{"compound": "Sn_4/ML-WS₂ (ML = monolayer)", "system": "adsorbed without reacting with the surface", "method": "RPA@PBEsol//r2SCAN+rVV10", "remark": "the flat form isn't level; not checked against measurements; its convergence wasn't tested", "energy difference between heaped or upright and flat-lying structures (former minus latter) [eV]": 0.30}
{"compound": "orthorhombic hafnium oxide", "space_group": "Pca2₁", "system": "complex formed by a native O interstitial and a native O interstitial, charge -1, spin 1/2, about C1 symmetry, nucleus: O with 1 O at 2.01 Å and 3 Hf at 2.05 to 2.29 Å, part of the defect, 2.01 Å from the atom with the most spin", "method": "r2SCAN on HSE06 geometries", "remark": "this charge is never the stable one; the electron may be partly the host's own", "electric quadrupole interaction constant eQV_zz/h of O-17 [MHz]": -5.81, "spin density integrated over the atom's Voronoi cell [electrons]": 0.364}
{"compound": "bond cleavage in HCOOH* to yield CHOH* and O* on Rh(111) with an acetylacetonate adlayer of 1.3 ligands nm⁻²", "system": "1.57 nm² cell, acac: acetylacetonate", "method": "RPBE//rev-vdW-DF2", "remark": "the barrier may be too high, as the path starts above the reactants' lowest state; any barrier to entering the layer is left out", "transition-state level on the energy profile, with the gas-phase reactant as zero [eV]": 1.22}
{"compound": "w-aluminum nitride", "system": "As on the Al site, q = -1, S = 1/2, no electron-phonon scattering, defect density 1e20 cm⁻³, orientational average", "method": "r2SCAN + T-matrix and Boltzmann transport", "remark": "this method missed its lab check on dopants that give free carriers; the defect's scattering is probably a little low; leaves out scattering by the defect's spin or reorientation", "phonon heat conductivity at a temperature of 200 K [W m-1 K-1]": 145, "phonon heat conductivity at a temperature of 400 K [W m-1 K-1]": 85.9, "phonon heat conductivity at a temperature of 600 K [W m-1 K-1]": 64.5}
{"compound": "amorphous In-Ga-Zn oxide (In:Ga:Zn = 2:1:2)", "system": "O atom (bonded to 3 In and 1 Zn; 2.99 Å from the defect) at interstitial H (charge -1; as a hydroxyl; nearest metals Zn at 2.4 Å, In at 2.5 Å, Zn at 2.7 Å, In at 2.9 Å and In at 3.0 Å)", "method": "DFT (r2SCAN)", "remark": "such values missed their lab check; a learned potential made the glass; it may ionize in a larger cell; metals trap two of the electrons, and in HSE06 such forms are almost never as stable as charge +1", "¹⁷O quadrupolar coupling constant C_Q [MHz]": 1.72, "quadrupole asymmetry parameter η": 0.55}
{"compound": "gaseous In(O2CH)", "system": "name: (formato)indium", "method": "binary-encounter-Bethe (BEB) theory on G0W0 levels//ωB97X-D3(BJ)", "remark": "not checked against measurements", "k_iz (Maxwellian, T_e = 2 eV) [m³/s]": 2.7e-16, "k_iz (Maxwellian, T_e = 3 eV) [m³/s]": 2e-15, "k_iz (Maxwellian, T_e = 5 eV) [m³/s]": 1.2e-14, "k_iz (Maxwellian, T_e = 10 eV) [m³/s]": 6.2e-14}
{"compound": "zinc-blende ZnS", "system": "Ti on the Zn site, charge +2, atom: S with 1 Ti at 2.29 Å and 3 Zn at 2.46 Å, 2.3 Å from the defect", "method": "DFT (r2SCAN)", "ground-state Bader charge of S [e]": -0.96, "S Bader charge variation ΔQ with respect to the perfect lattice [e]": -0.02}
{"compound": "amorphous InGaO_x (In/Ga = 1/2)", "system": "Ga atom (with a share of the trapped electrons; neighbours O at 1.84, 1.89 and 2.00 Å; nearest metal Ga at 2.47 Å; 1.57 Å from the defect) at an O vacancy (charge 0; the missing O was bonded to 2 Ga; nearest metals Ga at 1.6 Å, Ga at 1.7 Å, Ga at 2.6 Å, In at 3.3 Å and In at 3.5 Å)", "method": "HSE06 ΔSCF on r2SCAN geometries", "remark": "not checked against measurements; a learned potential made the glass", "Ga 2p XPS binding energy shift vs. the mean over Ga atoms in the defect-free film [eV]": -0.28}
{"compound": "triclinic ordered GeSe₀.₂₅S₀.₇₅", "space_group": "P-1", "system": "Nb on the Ge site, ordered alloy, Wyckoff position 2i, coordinated by 3 S at an average distance of 2.44 Å", "method": "hybrid DFT (HSE06)", "nearest-neighbour Nb–S distance, charge state -1 [Å]": 2.51, "displacement of Nb from the lattice site in charge state -1 [Å]": 0.81, "nearest-neighbour Nb–S distance, charge state -2 [Å]": 2.50, "displacement of Nb from the lattice site in charge state -2 [Å]": 0.85}
{"compound": "ordered Hf₀.₅Zr₀.₅O₂", "space_group": "Pc", "system": "complex formed by Mg on the Hf site and H in an interstitial position, spin-polarized, total moment 0 μB at charge state +1 and 1 μB at charge state 0", "method": "DD-r2SCAN", "remark": "one charge is never the lowest (negative U); one vibration describes it poorly; from an extrapolated curve; such values missed their lab check", "Huang–Rhys S of the final charge state +1 after a vertical transition at the geometry of charge state 0": 44, "Huang–Rhys S of the final charge state 0 after a vertical transition at the geometry of charge state +1": 120}
{"compound": "reaction Si3H8* → SiH3SiH2* + SiH3* on Ru/Si-terminated CsCl-type RuSi(110) precovered with 6.2 CO per nm²", "system": "A = 0.97 nm²", "method": "RPBE//rev-vdW-DF2", "remark": "not checked against measurements; it may split as it lands", "ΔE_rxn (species adsorbed separately) [eV]": -0.64}
{"compound": "In dangling-bond defect (2 As + 2 O backbonds) at the Al₂O₃/InAs(001) interface with In termination", "system": "1.0 Å into the InAs from interface 1, the upper cation-terminated (001) face of InAs against Al2O3, total charge +1, reaction: In-H + H in a bond of the channel → bare In + H2", "method": "HSE06 + transition-state theory with a kT/h prefactor", "remark": "one path at one site in one model; the bonds that change differ from those named; not checked against measurements", "log10 k_f (k_f in s⁻¹, ZPE-corrected) at 125 °C": 5.7, "log10 k_f (k_f in s⁻¹, ZPE-corrected) at 400 °C": 8.9, "log10 of the reverse-reaction rate per second with zero-point vibrational energy correction, 125 °C": -6.2, "log10 of the reverse-reaction rate per second with zero-point vibrational energy correction, 400 °C": 1.8}
{"compound": "amorphous InZnO_x (In/Zn = 5/1)", "system": "O atom (bonded to 2 In and 1 Zn; 3.70 Å from the defect) at interstitial H (charge -1; as a hydroxyl; nearest metals Zn at 2.5 Å, In at 2.6 Å, In at 2.9 Å, In at 2.9 Å and In at 3.0 Å)", "method": "DFT (r2SCAN)", "remark": "not checked against measurements; a learned potential made the glass; it may ionize in a larger cell; metals trap two of the electrons, and in HSE06 such forms are almost never as stable as charge +1; without the cell's charged background, about 0.2 eV higher per unit of positive charge; with the core hole its sign may differ", "initial-state contribution to the O 1s binding energy shift from the average over O atoms in the defect-free film [eV]": -0.51, "ΔE_B(O 1s, initial state) with respect to the same site in the defect-free cell [eV]": -0.03}
{"compound": "Ni(tmeda)Cl2 adsorbed on Ni/Si-terminated NiSi(111) precovered with 2.6 N(CH3)2 per nm²", "system": "1.54 nm² cell, tmeda: tetramethylethylenediamine", "method": "optB88-vdW//rev-vdW-DF2", "remark": "the same calculation in rev-vdW-DF2 missed its lab check on clean surfaces; an adsorbed state may be short-lived", "ΔE_ads (negative for stable adsorption) [eV]": -1.11}
{"compound": "alpha-alumina", "space_group": "R-3c", "system": "Zr on the Al site, uncharged, 1 unpaired spin per defect, 1×10^20 defects per cm³, mean over directions", "method": "HSE06 (partly with r2SCAN force constants) + T-matrix and Boltzmann transport", "remark": "the same calculation in r2SCAN missed its lab check; leaves out scattering by the defect's spin or reorientation", "LTC at 300 K with a 20 nm boundary MFP [W m-1 K-1]": 10.3, "LTC at 300 K with a 100 nm boundary MFP [W m-1 K-1]": 15.4, "LTC at 300 K with a 1000 nm boundary MFP [W m-1 K-1]": 21.8}
{"compound": "wurtzite gallium nitride", "space_group": "P6₃mc", "system": "complex formed by F on the N site and Zn on the Ga site, charge +1, atom: F with 3 Ga at 2.12 to 2.18 Å and 1 Zn at 2.43 Å, part of the defect", "method": "PBEsol ΔSCF on r2SCAN geometries", "remark": "such values missed their lab check, which had only other elements", "F 1s core-level shift with respect to F_N in the +2 charge state [eV]": -0.47}
{"compound": "cubic strontium oxide", "space_group": "Fm-3m", "system": "(211) slab, 15.8 Å slab model cleaved along a stepped path, 7.30 Å by 8.94 Å cell, O atom 0.13 Å deeper than the atom nearest the vacuum", "method": "DFT (r2SCAN)", "remark": "may depend on the slab's thickness", "Bader charge [e]": -1.52, "shortest oxygen-strontium distance [Å]": 2.284}
{"compound": "gaseous AlBr3(thf)", "system": "name: tribromo(tetrahydrofuran)aluminium", "method": "binary-encounter-Bethe (BEB) theory on G0W0 levels//ωB97X-D3(BJ)", "remark": "not checked against measurements", "σ_ion (total, electron impact, 100 eV) [Å²]": 26.2, "σ_ion (total, electron impact, 200 eV) [Å²]": 20.1, "σ_ion (total, electron impact, 500 eV) [Å²]": 11.5, "σ_ion (total, electron impact, 1000 eV) [Å²]": 6.88}
{"compound": "α-cristobalite SiO₂(101) slab with 4.9 single Si–OH groups per square nanometer of surface", "system": "reaction O-GaMe2* + N2O → O-GaMe(OMe)* + N2 (oxidant's insertion; following O-H* + GaMe3 → O-GaMe2* + CH4; the grafted Ga is bonded to one O and one OH of the surface), simulation cell of area 1.63 nm²", "method": "transition-state theory on HSE06-D3(BJ)//r2SCAN+rVV10 with a ωB97M-V cluster correction", "remark": "not checked against measurements", "base-10 logarithm of the forward reaction rate (s⁻¹ per vacant site) for the gaseous reactant at 1 Torr and 100 °C": -23.0, "base-10 logarithm of the forward reaction rate (s⁻¹ per vacant site) for the gaseous reactant at 1 Torr and 200 °C": -17.5, "base-10 logarithm of the forward reaction rate (s⁻¹ per vacant site) for the gaseous reactant at 1 Torr and 300 °C": -13.9, "base-10 logarithm of the forward reaction rate (s⁻¹ per vacant site) for the gaseous reactant at 1 Torr and 400 °C": -11.3, "log10(k/s⁻¹) from the adsorbed state at 100 °C": -16.3, "log10(k/s⁻¹) from the adsorbed state at 200 °C": -10.2}
{"compound": "Pd solute in the Σ19 (331)/[1-10] symmetrical tilt grain boundary of fcc Cu", "system": "one segregated atom for every 1.11 nm² of boundary", "method": "DFT (r2SCAN)", "remark": "only its sign was checked against measurements", "ΔW_sep per solute atom (Rice-Wang), solute at the most stable site of either fracture surface, negative for embrittlement [eV]": 0.06, "change in ideal work of separation per area, solute in its most stable free-surface site on either side [J m⁻²]": 0.01}
{"compound": "gallium substituting for aluminum near the interface of amorphous Al₂O₃ on amorphous In₃GaZn₂O₈", "system": "within a-Al₂O₃, 1.7 Å beyond interface 1, first shell of 4 O", "method": "HISS", "remark": "one site in one model; shallow levels aren't counted", "stable charge state q for any E_F in the a-In₃GaZn₂O₈ gap [e]": 0.00}
{"compound": "cubic ruthenium aluminide", "space_group": "Pm-3m", "system": "H-O interstitial pair, CsCl structure, 108-atom host supercell", "method": "RPBE on rescaled r2SCAN geometries", "remark": "not checked against measurements; only an order of magnitude, with no vibrational entropy", "equilibrium log₁₀[c_pair/(c_1 c_2)] in dilute solution at 100 °C (c_1 and c_2 for unpaired atoms, all concentrations per host atom)": 0.8, "equilibrium log₁₀[c_pair/(c_1 c_2)] in dilute solution at 400 °C (c_1 and c_2 for unpaired atoms, all concentrations per host atom)": 0.6}
{"compound": "polar o-HfO₂ co-doped on the cation sublattice with La (6.25%) and Ta (6.25%)", "system": "(001) layer under equibiaxial strain of -2%, one Hf₂₈La₂Ta₂O₆₄ special quasi-random cell, domain-wall-free switching through Pbcm with oxygen displaced across the cation layers", "method": "DFT (PBEsol)", "remark": "not checked against measurements", "energy barrier to polarisation reversal, ΔE_b [meV per formula unit]": 135.3, "E_reversed − E_initial (dopants fixed in place) [meV per formula unit]": 0.2, "half of the polarisation reversal 2P_s along the c-axis [μC/cm2]": 68.0}
{"compound": "the reaction CH3CHCH2* → CH2CHCH2* + H* on Al-terminated NiAl(100)", "method": "rev-vdW-DF2", "remark": "this method missed its lab check", "barrier height from the adsorbed reactant to the transition state [eV]": 0.93, "transition-state level on the energy profile, with the gas-phase reactant as zero [eV]": -0.77}